{"formula": "bond-breaking step RhCl(PF3)2* → Rh(PF3)2* + Cl* on chlorine-precovered rhodium (111), 2.5 Cl nm⁻²", "case": "1.57 nm² cell", "xc": "optB88-vdW//rev-vdW-DF2", "remark": "the same calculation in rev-vdW-DF2 missed its lab check on clean surfaces' barriers", "apparent activation energy relative to the gas-phase reactant [eV]": -3.31, "difference in gas-referenced transition-state energy between the covered and clean surfaces (covered − clean) [eV]": 0.02}
{"formula": "the reaction MoOCl4* → MoCl4* + O* on Mo(110) precovered with 23.2 B per nm²", "case": "1.12 nm² cell", "xc": "r2SCAN+rVV10//rev-vdW-DF2", "remark": "the same calculation in rev-vdW-DF2 missed its lab check on clean surfaces' barriers; an earlier saddle may be higher", "apparent activation energy relative to the gas-phase reactant [eV]": -1.41}
{"formula": "H abstraction from H2O* to give OH* and H* on Ru(0001) bearing 1.3 PhEt per nm²", "case": "1.59 nm² cell, PhEt: ethylbenzene", "xc": "optB88-vdW//rev-vdW-DF2", "remark": "the same calculation in rev-vdW-DF2 missed its lab check on clean surfaces' barriers; any barrier to entering the layer is left out", "apparent activation energy relative to the gas-phase reactant [eV]": 0.07}